DFT results

Task: estimate the PBEsol ΔSCF on r²SCAN+rVV10 geometries result for a surface Si atom (bonded to O and 2 C, and to O of the adsorbate; 1.8 Å below the adsorbate-free surface's top heavy atom) beside reacted O3 (turned into CH3O3 (with CH3 from the slab, on Si)) on amorphous SiO2 with 2.1 OSiMe3 and 2.1 OH per nm² (coverage 0.69 per nm²) (remark: its lab check passed, but had no case like this; one small patch, and a learned potential made the glass; the surface is metastable, as it has a lower form; other products may be lower).
Answer: Si 2p3/2 core-level binding energy (CLBE, from the surface's pre-adsorption vacuum level, aligned to one measured peak) 106.26 eV and ΔEB(Si 2p3/2) relative to the substrate line -1.87 eV

Task: estimate the PBEsol ΔSCF on r²SCAN+rVV10 geometries result for a surface Si atom (bonded to 3 N, and to C of the adsorbate; 0.2 Å below the adsorbate-free surface's top heavy atom; one of 3 alike) beside reacted SiMe4 (split into C4H9Si (on Si) and 3 × H (on N)) on clean (0001) surface of β-Si3N4 (coverage 0.67 per nm²) (remark: its lab check passed, but had no case like this; the surface is metastable, as it has a lower form; other products may be lower).
Answer: Si 2p3/2 core-level binding energy (CLBE, from the surface's pre-adsorption vacuum level, aligned to one measured peak) 106.98 eV and ΔEB(Si 2p3/2) relative to the substrate line 0.26 eV

Q: What does r²SCAN ΔSCF on r²SCAN+rVV10 geometries give for a surface Si atom (bonded to 3 Si, and to V of the adsorbate; 0.1 Å above the adsorbate-free surface's top heavy atom) beside the adsorbed product of the step Si-H* + V(NMe2)4 → Si-V(NMe2)3* + HNMe2 on Si(100)-(2×1), with one H on each dimer atom (coverage 0.85 per nm²) (remark: its lab check passed, but had no case like this; the product may have lower forms)?
A: The Si 2p3/2 core-level binding energy (CLBE, from the surface's pre-adsorption vacuum level, aligned to one measured peak) is 103.47 eV, the ΔEB(Si 2p3/2) relative to the substrate line is -0.38 eV, the Si 2p3/2 initial-state shift vs. the substrate line is -0.40 eV and the core-hole screening contribution to the Si 2p3/2 BE shift relative to the substrate signal is 0.02 eV.